We ran PET-OMat-S (machine-learned potential) on Hf3VO8 (Cmmm) and found that its G_H is 107.4 GPa, its modulus of elasticity (Hill average) is 282.7 GPa, its polycrystalline Poisson's ratio ν (Hill average) is 0.316, its longitudinal sound speed in the polycrystalline material is 6.509 km/s, its S-wave velocity of the polycrystalline material is 3.378 km/s and its Debye temperature derived from elastic moduli is 514.0 K.
When CGeSi14 (P-42m) is calculated with DFT (PBE), the G_H is 66.26 GPa, the modulus of elasticity (Hill average) is 161.2 GPa, the elastic tensor component C11 is 163.4 GPa, the elastic tensor component C12 is 60.11 GPa, the elastic tensor component C13 is 61.35 GPa and the elastic tensor component C33 is 161.2 GPa.
When RuIrO3 (R3c) is calculated with PET-OMat-S (machine-learned potential) (remark: doubtful: it relaxed to a cell whose proportions differ from the given one's by over 8%), the G_H is 59.66 GPa, the modulus of elasticity (Hill average) is 164.9 GPa, the elastic tensor component C11 is 307.8 GPa, the elastic tensor component C12 is 207.0 GPa, the elastic tensor component C13 is 216.9 GPa and the elastic tensor component C33 is 232.4 GPa.
We ran PET-OMat-S (machine-learned potential) on NiSbTe4 (P2/m) and found that its G_H is 13.95 GPa and its modulus of elasticity (Hill average) is 37.38 GPa.
We ran MACE-MPA-0 (machine-learned potential) on CuZnO2 (P3m1) and found that its G_H is 23.15 GPa, its modulus of elasticity (Hill average) is 65.44 GPa, its elastic tensor component C11 is 164.2 GPa, its elastic tensor component C12 is 123.4 GPa, its elastic tensor component C13 is 96.84 GPa and its elastic tensor component C33 is 173.1 GPa.
When Cu2ClI (P3m1) is calculated with PET-MAD-S 1.6 (machine-learned potential), the G_H is 13.41 GPa, the modulus of elasticity (Hill average) is 36.88 GPa, the elastic tensor component C11 is 68.91 GPa, the elastic tensor component C12 is 41.17 GPa, the elastic tensor component C13 is 34.90 GPa and the elastic tensor component C33 is 83.23 GPa.
When Sn3Se2Te (P-3m1) is calculated with DFT (PBE), the G_H is 28.07 GPa, the modulus of elasticity (Hill average) is 69.86 GPa, the elastic tensor component C11 is 81.14 GPa, the elastic tensor component C12 is 22.44 GPa, the elastic tensor component C13 is 33.74 GPa and the elastic tensor component C33 is 68.10 GPa.
We ran DFT (PBEsol) on Cd4Hg2SeS5 (P3m1) and found that its G_H is 16.64 GPa, its modulus of elasticity (Hill average) is 45.65 GPa, its elastic tensor component C11 is 87.62 GPa, its elastic tensor component C12 is 48.11 GPa and its elastic tensor component C13 is 42.41 GPa.
When TiTaMo2 (Pmmm) is calculated with EAM (force field), the G_H is 85.22 GPa, the modulus of elasticity (Hill average) is 224.2 GPa, the polycrystalline Poisson's ratio ν (Hill average) is 0.315, the longitudinal sound speed in the polycrystalline material is 5.470 km/s, the S-wave velocity of the polycrystalline material is 2.842 km/s and the Debye temperature derived from elastic moduli is 371.6 K.
When Li6O2ClI (P4/mmm) is calculated with DFT (PBE), the G_H is 32.96 GPa, the modulus of elasticity (Hill average) is 80.45 GPa, the elastic tensor component C11 is 80.00 GPa, the elastic tensor component C12 is 34.99 GPa and the elastic tensor component C13 is 31.79 GPa.
When La3Sc2N5 (C2/m) is calculated with MACE-MPA-0+D3(BJ) (machine-learned potential), the G_H is 78.33 GPa and the modulus of elasticity (Hill average) is 195.9 GPa.
When Sc5VN6 (P-3m1) is calculated with PET-OMat-S (machine-learned potential), the G_H is 156.8 GPa, the modulus of elasticity (Hill average) is 372.7 GPa, the elastic tensor component C11 is 405.9 GPa, the elastic tensor component C12 is 98.98 GPa, the elastic tensor component C13 is 88.58 GPa and the elastic tensor component C33 is 429.3 GPa.
When fcc copper is calculated with CHGNet 0.3.0 (machine-learned potential), the G_H is 31.11 GPa, the modulus of elasticity (Hill average) is 87.99 GPa, the elastic tensor component C11 is 188.9 GPa, the elastic tensor component C12 is 162.0 GPa, the elastic tensor component C44 is 53.91 GPa and the polycrystalline Poisson's ratio ν (Hill average) is 0.414. Experiment gives Cu (Fm-3m) a shear modulus of 47 GPa (298 K), a Young's modulus of 129.8 GPa (isotropic), a C11 of 170 GPa (fcc), a C12 of 123 GPa (fcc, single crystal, 298 K), a C44 of 75.7 GPa (single crystal, 298 K) and a Poisson's ratio of 0.33 (fcc, polycrystal).
When Ni2GeSi (Pmm2) is calculated with PET-OMat-S (machine-learned potential), the G_H is 47.69 GPa, the modulus of elasticity (Hill average) is 129.5 GPa, the polycrystalline Poisson's ratio ν (Hill average) is 0.357, the longitudinal sound speed in the polycrystalline material is 5.426 km/s, the S-wave velocity of the polycrystalline material is 2.556 km/s and the Debye temperature derived from elastic moduli is 370.0 K.
We ran MACE-MPA-0 (machine-learned potential) on Li2TaNbO6 (R-3) and found that its G_H is 95.42 GPa, its modulus of elasticity (Hill average) is 233.7 GPa, its elastic tensor component C11 is 266.2 GPa, its elastic tensor component C12 is 56.10 GPa, its elastic tensor component C13 is 94.57 GPa and its elastic tensor component C33 is 250.2 GPa.
When zincblende SiGe (F-43m) is calculated with DFT (LDA), the G_H is 62.49 GPa, the modulus of elasticity (Hill average) is 150.8 GPa, the ΔE relative to P3m1 is 5.17 meV atom⁻¹, the polycrystalline Poisson's ratio ν (Hill average) is 0.207 and the Vickers hardness H_V from an empirical formula is 9.436 GPa.